MnF3 [Pbam] was studied in r²SCAN+U shifted to the HSE06 gap, where its refractive index extrapolated to infinite wavelength equals 1.72, its ε_inf equals 2.96, its n at 589 nm equals 1.83, its optical birefringence (λ → ∞) equals 0.093, its refractive-index anisotropy at 589 nm equals 0.124 and its photon energy at which the direct absorption coefficient reaches 1 μm⁻¹ equals 3.32 eV.
C4H10Cl2NOP [P21/c] was studied in r²SCAN+rVV10 shifted to the HSE06 gap, where its refractive index extrapolated to infinite wavelength equals 1.61, its ε_inf equals 2.60, its n at 589 nm equals 1.63, its optical birefringence (λ → ∞) equals 0.040, its refractive-index anisotropy at 589 nm equals 0.043 and its ν_d equals 57.
triclinic strontium iron tungstate (Sr₂FeWO₆) [P-1] was studied in r²SCAN+U shifted to the HSE06 gap, where its refractive index extrapolated to infinite wavelength equals 2.23, its ε_inf equals 4.95, its n at 589 nm equals 2.51, its optical birefringence (λ → ∞) equals 0.053, its refractive-index anisotropy at 589 nm equals 0.217 and its photon energy at which the direct absorption coefficient reaches 1 μm⁻¹ equals 2.20 eV.
trigonal cobalt sulfate (CoSO₄) [P3₁21] was studied in r²SCAN+U shifted to the HSE06 gap, where its refractive index extrapolated to infinite wavelength equals 1.63, its ε_inf equals 2.65, its n at 589 nm equals 1.64, its optical birefringence (λ → ∞) equals 0.019, its refractive-index anisotropy at 589 nm equals 0.020 and its ν_d equals 56.
monoclinic ordered In₀.₅Ga₀.₅F₂ [C2/m] was studied in r²SCAN shifted to the HSE06 gap, where its refractive index extrapolated to infinite wavelength equals 1.80, its ε_inf equals 3.26, its n at 589 nm equals 1.87, its optical birefringence (λ → ∞) equals 0.144, its refractive-index anisotropy at 589 nm equals 0.205 and its ν_d equals 15.
RbCaZnBr5 [C2/c] was studied in r²SCAN+rVV10 shifted to the HSE06 gap, where its refractive index extrapolated to infinite wavelength equals 1.74, its ε_inf equals 3.02, its n at 589 nm equals 1.77, its optical birefringence (λ → ∞) equals 0.023, its refractive-index anisotropy at 589 nm equals 0.025 and its ν_d equals 33.
Within r²SCAN+rVV10 shifted to the HSE06 gap, orthorhombic ordered HgI₀.₅Br₁.₅ [Pmm2] is found to have a refractive index extrapolated to infinite wavelength of 2.20, an ε_inf of 4.83, a n at 589 nm of 2.43, an optical birefringence (λ → ∞) of 0.086, a refractive-index anisotropy at 589 nm of 0.164 and a photon energy at which the direct absorption coefficient reaches 1 μm⁻¹ of 2.14 eV.
monoclinic Mn₂Ga₄O₉ [C2/c] was studied in r²SCAN+U shifted to the HSE06 gap, where its refractive index extrapolated to infinite wavelength equals 2.06, its ε_inf equals 4.25, its n at 589 nm equals 2.13, its optical birefringence (λ → ∞) equals 0.153, its refractive-index anisotropy at 589 nm equals 0.181 and its ν_d equals 19.
orthorhombic Ba₂Ac₂S₅ [Cmce] was studied in r²SCAN+rVV10 shifted to the HSE06 gap, where its refractive index extrapolated to infinite wavelength equals 2.33, its ε_inf equals 5.42, its n at 589 nm equals 2.44, its optical birefringence (λ → ∞) equals 0.011, its refractive-index anisotropy at 589 nm equals 0.017 and its ν_d equals 16.
Within r²SCAN+rVV10 shifted to the HSE06 gap, orthorhombic K₄Nb₂OS₁₀ [Pca2₁] is found to have a refractive index extrapolated to infinite wavelength of 2.24, an ε_inf of 5.02, a n at 589 nm of 2.41, an optical birefringence (λ → ∞) of 0.105, a refractive-index anisotropy at 589 nm of 0.122 and a photon energy at which the direct absorption coefficient reaches 1 μm⁻¹ of 2.55 eV.
C6H10O3N2·H2O [P1] was studied in r²SCAN+rVV10 shifted to the HSE06 gap, where its refractive index extrapolated to infinite wavelength equals 1.62, its ε_inf equals 2.62, its n at 589 nm equals 1.64, its optical birefringence (λ → ∞) equals 0.216, its refractive-index anisotropy at 589 nm equals 0.232 and its ν_d equals 54.
SrLa3Ni2O8 [Amm2] was studied in r²SCAN+U shifted to the HSE06 gap, where its refractive index extrapolated to infinite wavelength equals 2.57, its ε_inf equals 6.59, its n at 589 nm equals 1.93, its optical birefringence (λ → ∞) equals 0.582, its refractive-index anisotropy at 589 nm equals 0.414 and its photon energy at which the direct absorption coefficient reaches 1 μm⁻¹ equals 1.57 eV.
rhombohedral CdZnTeSe [R3m] was studied in r²SCAN+rVV10 shifted to the HSE06 gap, where its refractive index extrapolated to infinite wavelength equals 2.61, its ε_inf equals 6.79, its n at 589 nm equals 2.86, its optical birefringence (λ → ∞) equals 0.006, its refractive-index anisotropy at 589 nm equals 0.079 and its photon energy at which the direct absorption coefficient reaches 1 μm⁻¹ equals 1.74 eV.
monoclinic Tl₂LaAcS₄ [P2/m] was studied in r²SCAN+rVV10 shifted to the HSE06 gap, where its refractive index extrapolated to infinite wavelength equals 2.50, its ε_inf equals 6.23, its n at 589 nm equals 2.67, its optical birefringence (λ → ∞) equals 0.006, its refractive-index anisotropy at 589 nm equals 0.006 and its ν_d equals 12.
Within r²SCAN shifted to the HSE06 gap, monoclinic BaNb₃O₇N [Cm] is found to have a refractive index extrapolated to infinite wavelength of 2.19, an ε_inf of 4.79, a n at 589 nm of 2.29, an optical birefringence (λ → ∞) of 0.153, a refractive-index anisotropy at 589 nm of 0.199 and a photon energy at which the direct absorption coefficient reaches 1 μm⁻¹ of 2.85 eV.
Within r²SCAN+rVV10 shifted to the HSE06 gap, triclinic C₃H₄LiN₇O [P-1] is found to have a refractive index extrapolated to infinite wavelength of 1.72, an ε_inf of 2.95, a n at 589 nm of 1.75, an optical birefringence (λ → ∞) of 0.408, a refractive-index anisotropy at 589 nm of 0.440 and a ν_d of 35.
monoclinic niobium oxynitride (NbON) [C2/m] was studied in r²SCAN shifted to the HSE06 gap, where its refractive index extrapolated to infinite wavelength equals 2.69, its ε_inf equals 7.24, its n at 589 nm equals 2.91, its optical birefringence (λ → ∞) equals 0.293, its refractive-index anisotropy at 589 nm equals 0.405 and its ν_d equals 8.7.
monoclinic C₁₅H₁₅CuNO₅ [P2₁] was studied in r²SCAN+rVV10 shifted to the HSE06 gap, where its refractive index extrapolated to infinite wavelength equals 1.76, its ε_inf equals 3.11, its n at 589 nm equals 1.81, its optical birefringence (λ → ∞) equals 0.191, its refractive-index anisotropy at 589 nm equals 0.212 and its ν_d equals 24.
Within r²SCAN shifted to the HSE06 gap, tetragonal BaIr₄In₂Sn₄ [I-42m] is found to have a refractive index extrapolated to infinite wavelength of 4.58, an ε_inf of 20.9, a n at 589 nm of 4.90, an optical birefringence (λ → ∞) of 0.259, a refractive-index anisotropy at 589 nm of 0.308 and a photon energy at which the direct absorption coefficient reaches 1 μm⁻¹ of 0.64 eV.
Within r²SCAN+U shifted to the HSE06 gap, orthorhombic ZnFeRhO₄ [Imma] is found to have a refractive index extrapolated to infinite wavelength of 2.33, an ε_inf of 5.43, a n at 589 nm of 2.48, an optical birefringence (λ → ∞) of 0.056, a refractive-index anisotropy at 589 nm of 0.051 and a photon energy at which the direct absorption coefficient reaches 1 μm⁻¹ of 2.59 eV.
Within r²SCAN shifted to the HSE06 gap, Rb3LiPu2O6 [C2/m] is found to have a refractive index extrapolated to infinite wavelength of 1.92, an ε_inf of 3.69, a n at 589 nm of 2.00, an optical birefringence (λ → ∞) of 0.184, a refractive-index anisotropy at 589 nm of 0.259 and a ν_d of 12.
C4H6CuN6Na2O4 [P2/c] was studied in r²SCAN+rVV10 shifted to the HSE06 gap, where its refractive index extrapolated to infinite wavelength equals 1.72, its ε_inf equals 2.94, its n at 589 nm equals 1.77, its optical birefringence (λ → ∞) equals 0.381, its refractive-index anisotropy at 589 nm equals 0.443 and its ν_d equals 15.
Within r²SCAN+U+rVV10 shifted to the HSE06 gap, monoclinic chromium tetrafluoride (CrF₄) [P2₁/c] is found to have a refractive index extrapolated to infinite wavelength of 1.78, an ε_inf of 3.16, a n at 589 nm of 1.84, an optical birefringence (λ → ∞) of 0.325, a refractive-index anisotropy at 589 nm of 0.377 and a photon energy at which the direct absorption coefficient reaches 1 μm⁻¹ of 2.85 eV.
Within r²SCAN shifted to the HSE06 gap, monoclinic Na₃LiHf₂Se₆ [C2/m] is found to have a refractive index extrapolated to infinite wavelength of 2.54, an ε_inf of 6.48, a n at 589 nm of 2.82, an optical birefringence (λ → ∞) of 0.188, a refractive-index anisotropy at 589 nm of 0.316 and a photon energy at which the direct absorption coefficient reaches 1 μm⁻¹ of 2.84 eV.